Computed values

α-aluminium trifluoride by derived from diffusion Monte Carlo on cohesion (with LDA's fixed nodes) and from the RPA on formation and cohesion (on r2SCAN's orbitals) -> RPA underestimation of the cohesive energy 0.29 eV atom⁻¹